First-principles data

Compound, Space group, System, Functional, Electron effective mass [m_e]
CdZnCl₂Br₂, Cm, "biaxial ε_∥ = +3%, (100) plane", r2SCAN+D3(BJ), 0.33